compound	space group	system	experiment	method	calculated band gap [eV]
Hf4GeSi	I422, no. 97	-	-	HSE12	0.0
quaternary Heusler MnCoNiSn	-	ε_biax = +1% in the (001) plane, all other strains zero	-	HISS	0.0
Y2C	P6_3/mmc, no. 194	-	Y2C (R-3m): band gap = 0 eV (metallic, no gap)	LDA	0.0
Sr2HfS4	Pbam, no. 55	-1% [010] uniaxial strain	-	GW (G0W0@HSE06)	2.9
Na2TlNbO4	I-42m, no. 121	-	-	PBEsol	3.4
high-temperature tetragonal NbPO5	-	-	-	HSE06	4.9
In3Ga2AsBi4	R3m, no. 160	-	-	OFR2	0.0
Lu2TiO5	C2/c, no. 15	-	-	AK13	3.3